Computed values

r2SCAN meta-GGA run on K2MgGe in P21/m, no spin finished: ρ = 2.11 g/cm³, cohesive energy = 1.98 eV/atom, electronic density of states at the Fermi level N(E_F) = 0.033 per eV per atom
r2SCAN meta-GGA run on As1 Co1 Ni1 in Amm2 finished: ρ = 8.73 g/cm³, decomposition energy (negative if stable) = 112 meV per atom, cohesive energy = 4.19 eV/atom, electronic density of states at the Fermi level N(E_F) = 0.34 per eV per atom